DFT results

When GaAlSe3 [R32] is calculated with DFT (r2SCAN), the electron effective mass is 0.06 mₑ.
When RbNaHgF6 [P312] is calculated with DFT (r2SCAN) (remark: without LO-TO splitting), the highest-frequency Γ mode without LO–TO splitting is 452 cm-1.